DFT results

formula & space group & system & theory & calculated electronic band gap [eV] \\
\hline
HfZrVN3 & P3m1 & on the lattice of HfZrTiN3 & PBE & 0.0 \\